Simulation summary

[r²SCAN] Zr2PdSb3 (P-4m2): calculated density = 8.031 g/cm³, mean nearest-neighbour distance = 2.914 Å, length of lattice vector a = 3.955 Å, cell parameter along the c axis = 8.648 Å, mean bond length between the Zr site and its 9 nearest neighbours = 3.003 Å
[r²SCAN] Sc2PBi (P63/mmc), (11-20) plane strained biaxially by +1% (remark: without LO-TO splitting): ω_max(Γ) = 301 1/cm